Computed values

LAK on r2SCAN geometries gives an O atom (bonded to 1 Ga and 2 Zn at 1.82 to 1.99 Å) in amorphous InGaZnO4 with a low mass density of 5.24 g cm⁻³ (defect-free, melt-quenched sample 5) (remark: such values missed their lab check; a learned potential made the glass) a ¹⁷O quadrupole coupling C_Q (eQV_zz/h) of 4.14 MHz.